crystal; case; theory; remark; Fermi level position above the GaN VBM where the stable charge state changes between +2 and 0 [eV]
O on N's site with added H near the interface of Si3N4 on the polar faces of GaN; 3.9 Å from the Si₃N₄/Ga-face GaN(0001) interface (interface 1), on the GaN side; TASK; "one site in one model; the same calculation in HSE06 missed its lab check"; 1.69